{"formula": "Ca2Pd3O8", "sg": "C2/m", "xc": "r²SCAN+rVV10", "net spin moment [μ_B/atom]": 0.0}